Calculated properties

With r2SCAN, we obtain for ZrW [R-3m, rhombohedral] a D_calc of 11.81 g/cm^3, a decomposition energy ΔEd (compound minus competing phases) of 91 meV per atom, a cohesive energy Ec of 6.84 eV atom⁻¹ and a density of states at the Fermi energy of 0.83 per eV per atom.
Calculations on AlZr2Se6 [C2/m] with r2SCAN+rVV10 yield a D_calc of 4.85 g/cm^3, a decomposition energy ΔEd (compound minus competing phases) of 58 meV per atom, a cohesive energy Ec of 4.83 eV atom⁻¹ and a density of states at the Fermi energy of 0.28 per eV per atom.
Calculations on NaMn4N4 [I4/m, tetragonal] with r2SCAN yield a D_calc of 5.09 g/cm^3, a decomposition energy ΔEd (compound minus competing phases) of 12 meV per atom, a cohesive energy Ec of 4.20 eV atom⁻¹ and a density of states at the Fermi energy of 0.34 per eV per atom.
Calculations on CoAl2 [Fm-3m, cubic] with r2SCAN yield a D_calc of 4.24 g/cm^3, a decomposition energy ΔEd (compound minus competing phases) of 251 meV per atom, a cohesive energy Ec of 4.16 eV atom⁻¹ and a density of states at the Fermi energy of 0.63 per eV per atom.
Calculations on Sr5Ni2Pd11 [P-6m2, hexagonal] with r2SCAN yield a D_calc of 8.30 g/cm^3, a cohesive energy Ec of 4.03 eV atom⁻¹ and a density of states at the Fermi energy of 0.533 per eV per atom.
With r2SCAN, we obtain for InI [Cmcm, orthorhombic] a D_calc of 5.31 g/cm^3. Experimentally, it has a density of 5310 kg/m³.
With r2SCAN, we obtain for GeSi2N4 [P21/m, monoclinic] a D_calc of 3.98 g/cm^3, a decomposition energy ΔEd (compound minus competing phases) of 8 meV per atom and a cohesive energy Ec of 5.53 eV atom⁻¹.
Calculations on Co3In3P4 [P21, monoclinic] with r2SCAN+rVV10 yield a D_calc of 6.61 g/cm^3, a decomposition energy ΔEd (compound minus competing phases) of 70 meV per atom, a cohesive energy Ec of 4.03 eV atom⁻¹ and a density of states at the Fermi energy of 0.28 per eV per atom.
With r2SCAN, we obtain for LaCr3Sn [P21/m] a D_calc of 6.52 g/cm^3, a decomposition energy ΔEd (compound minus competing phases) of 108 meV per atom, a cohesive energy Ec of 3.79 eV atom⁻¹ and a density of states at the Fermi energy of 0.31 per eV per atom.
Calculations on Ir2Au3 [P4/nmm] with r2SCAN yield a D_calc of 20.07 g/cm^3, a decomposition energy ΔEd (compound minus competing phases) of 34 meV per atom, a cohesive energy Ec of 4.87 eV atom⁻¹ and a density of states at the Fermi energy of 0.52 per eV per atom.
Calculations on Mo3CoP4 [Pm, monoclinic] with r2SCAN+rVV10 yield a D_calc of 7.05 g/cm^3, a decomposition energy ΔEd (compound minus competing phases) of 150 meV per atom, a cohesive energy Ec of 5.18 eV atom⁻¹ and a density of states at the Fermi energy of 0.60 per eV per atom.
With r2SCAN+rVV10, we obtain for Hf2Si3Bi2 [P1] a D_calc of 9.24 g/cm^3, a decomposition energy ΔEd (compound minus competing phases) of 78 meV per atom, a cohesive energy Ec of 5.13 eV atom⁻¹ and a density of states at the Fermi energy of 0.34 per eV per atom.